First-principles data

NbSiAs in P4/nmm by PBEsol → modulus of rigidity 109 GPa, Young's modulus of elasticity 269 GPa
Ti4Fe5Sb4 in P-43m by r2SCAN → bulk modulus 122 GPa
YNi4Ge in P6222 by r2SCAN → bulk modulus 162 GPa
β-AgGaO2 by r2SCAN → modulus of rigidity 16 GPa, Young's modulus of elasticity 45 GPa
LiH2AsO4 in C2/c by HSE06 → theoretical lowest direct bandgap 5.74 eV
Ag8V7MoF48 in C2/m by r2SCAN (remark: the magnetic order is undecided) → magnetic moment 0.02 Bohr magnetons per atom
wurtzite-derived MnGeN2, (100) surface plane by r2SCAN → surface energy γ 1.67 J/m²
ordered Ba0.5Ca0.5Pd2Si2 in Pmma, (012) surface plane by r2SCAN → surface energy γ 1.01 J/m²
Sc11Mg4Hf5As20 in I4/m by r2SCAN → crystallographic density D_x 6.06 g/cm³, energy above the convex hull of competing phases 14 meV/atom, cohesion energy 4.81 eV/atom, Fermi-level density of states 0.13 per eV per atom
Mg3Ta4O12F2 in C2/c by HSE06 → theoretical lowest direct bandgap 5.90 eV, theoretical band gap with SOC 5.77 eV
LiHg2Cd8RuS12 in P1 by r2SCAN+rVV10 → modulus of rigidity 14 GPa, Young's modulus of elasticity 39 GPa
Tl3Nb4O12 in R-3m by r2SCAN → modulus of rigidity 60 GPa, Young's modulus of elasticity 153 GPa